DFT results

gaseous Cu(O2CH), name: (formato)copper; ωB97M-V//ωB97X-D3(BJ); energy change on structural relaxation of the cation after vertical ionization: -0.40 eV; anion energy change on relaxation from the neutral geometry (with rearrangement): -0.28 eV
gaseous NbMe, name: methylniobium; ωB97M-V//ωB97X-D3(BJ); energy change on structural relaxation of the cation after vertical ionization: -0.05 eV